First-principles data

PET-OMAD-S (machine-learned potential) gives SiSn (space group Pmna) a volume of 26.2 Å^3/atom.
DFT-PBEsol gives Zn3AuCu2 (space group No. 123) a volume of 13.3 Å^3/atom.